First-principles data

With r2SCAN, we obtain for Ta<sub>2</sub>VW<sub>3</sub> intermetallic (space group P4/mmm) a permittivity at 633 nm (ε1) of -1.7 and a permittivity at 633 nm (ε2) of 19.
With r2SCAN+rVV10, we obtain for La<sub>6</sub>Si<sub>2</sub>PBr<sub>3</sub> (space group C2/m) an interband ε2 (0.5 eV) of 8.6, an interband ε2 (0.75 eV) of 6.1, an interband ε2 (1 eV) of 12, an interband ε2 (1.25 eV) of 5.8, an interband ε2 (1.5 eV) of 4.8 and an interband ε2 (2 eV) of 4.8.
Calculations on yttrium zinc carbide (Y<sub>3</sub>ZnC<sub>3</sub>) (space group Pmma) with r2SCAN+rVV10 yield an electrons per atom (filled shells, Y 4d) of 2.0, a band centre from the Fermi level (filled shells, Y 4d) of -2.61 eV, an electrons per atom (filled shells, Zn 3d) of 9.9, a band centre from the Fermi level (filled shells, Zn 3d) of -6.94 eV, an electrons per atom (filled shells, C 2p) of 3.2 and a band centre from the Fermi level (filled shells, C 2p) of -3.63 eV.
With r2SCAN, we obtain for RhZn<sub>2</sub>Al intermetallic (space group I4/mmm) a permittivity at 633 nm (ε1) of 3.4 and a permittivity at 633 nm (ε2) of 13.
Calculations on Ag<sub>2</sub>In<sub>2</sub>SiS<sub>6</sub> (space group Cc) with r2SCAN+SOC yield a r2SCAN gap with the coupling of 1.44 eV. In experiments on it, the band gap is 2.41 eV (monoclinic).
Calculations on RaMg<sub>3</sub>Pb<sub>2</sub> intermetallic (space group C2/m) with r2SCAN yield a unscreened plasma energy of free electrons of 1.95 eV, a least unscreened plasma energy over polarisations of 1.54 eV, a lowest plasmon of 9.70 eV, a sunlight absorbed by an opaque piece of 45 %, a daylight through a 10 nm film of 18 % and a width of hyperbolic range of 0.00 eV.
Calculations on ZnCr(BO<sub>3</sub>)<sub>2</sub> (space group R-3) with r2SCAN+U yield an elastic constant (C15) of 10.5 GPa.
With r2SCAN, we obtain for Sr<sub>2</sub>MgRh<sub>2</sub> intermetallic (space group P4/mbm) a mean Bader charge (Sr) of 1.22 e, a mean Bader charge (Mg) of 1.16 e and a mean Bader charge (Rh) of -1.80 e.